calcium gallium oxide (Ca2Ga2O5) [Ima2], +2.4% uniaxial strain along [010] by r2SCAN => longest distance from Ga to its first shell of neighbours 2.085 Å, mean transverse strain -0.733 %
CdI2-type Se2Sn by RPA@r2SCAN => energy of formation -0.4 eV per atom [experiment: formation enthalpy = -121.34 kJ/mol]
tin zinc antimonide (Sn2ZnSb2) [P3m1] by LDA (remark: doubtful: it includes the strain energy of another functional's geometry) => energy of formation 0.1 eV per atom
Zr3GeN [Cmcm] by PBEsol => volume 16 Å³ per atom
CdSb4Sc4Se [R3m], on the lattice of CdAl4Sb4Se by mBEEF => hole mass (harmonic mean over directions) 1.637 m_e
C20H8Cl4N2 [P21/c], at 4 GPa by r2SCAN+D3(BJ) => longest distance from Cl to its first shell of neighbours 1.712 Å, change in volume -15.69 %
CSi [P3m1], +2% biaxial strain in the (11-20) plane by MGGAC => mean electron mass 0.36 electron masses [experiment: unstrained CSi (α, wurtzite, P63mc): electron mass = 0.6 m_e]
Cu2HgGeSe2Te2 [C2] by r2SCAN => energy relative to the Fmm2 order 0.542 meV/atom
F6NO2P [C2/m], -1% biaxial strain in the (001) plane by MACE-MPA-0+D3(BJ) (machine-learned potential) => energy relative to the unstrained cell 0.131 meV/atom, mean in-plane stress, positive in tension -0.151 GPa
Ag2AsPd2Sb [P4mm], on the lattice of Rh2Pd2SbAs by HSE06 => density of states within about 0.2 eV of the Fermi level 0.367 states/eV per atom
KHgTlCl6 [P312] by HSE06 => calculated band gap 3.3 eV
Ta3W3Mo2 [Immm], -1.2% uniaxial strain along [001] by PET-OMat-S (machine-learned potential) => volume 17 Å³ per atom
intermetallic Ti2Ag [I4/mmm] by PBEsol+DMFT => largest lasting moment of a d shell in the paramagnet 0.108 μB, largest instantaneous moment of a d shell 1.681 μB, mass enhancement of the quasiparticles 1.176
F6GaSb [R-3] by r2SCAN => volume 14 Å³ per atom
MoTa2Se4 [C2/m] by PBEsol => volume 19 Å³ per atom
Co3GeSi [Cmcm], -0.8% biaxial strain in the (001) plane by PBEsol => volume 12 Å³ per atom
intermetallic Rh3Co13 [Cmm2], -2% biaxial strain in the (010) plane by SevenNet-0 (machine-learned potential) => energy relative to the unstrained cell 11.23 meV/atom, mean in-plane stress, positive in tension -8.383 GPa
Ta8Nb2Ni [C2/m] by PET-OMat-S (machine-learned potential) => volume 18 Å³ per atom
intermetallic Fe2Pd9Cu [P4/mmm] by LDA => calculated band gap 0.0 eV
intermetallic Mn2Ni3 [R-3m] by PET-OMat-S (machine-learned potential) => elastic constant C44 90.32 GPa, Poisson's ratio (Hill average) 0.271, longitudinal speed of sound in a polycrystal 6.094 km/s, transverse speed of sound in a polycrystal 3.414 km/s, elastic Debye temperature 512.7 K
intermetallic Sr2Ga2Bi [Cmmm], +1% biaxial strain in the (001) plane by HSEsol+SOC => density of states within about 0.2 eV of the Fermi level 0.430 states/eV per atom, energy relative to the unstrained cell 1.617 meV/atom, mean in-plane stress, positive in tension 0.791 GPa
Mg3OSe2 [Immm] by r2SCAN => calculated smallest direct gap 1.979 eV
magnesium cadmium zinc selenide (Mg2Cd2ZnSe5) [Imm2] by r2SCAN => energy of formation -1.0 eV per atom
Nb3Mo2WC2N4 [Cm] by PBEsol => volume 10 Å³ per atom